Computed values

1. cuprite Cu2O, uniaxial [001] strain of +1.5%, laterally clamped: PBEsol strain energy 1.038 meV atom⁻¹, uniaxial tensile stress (negative in compression) 2.056 GPa
2. beta-Sn (I41/amd): LDA calculated bandgap 0.00 eV [measured: band gap = 0 eV (a metal, no gap)]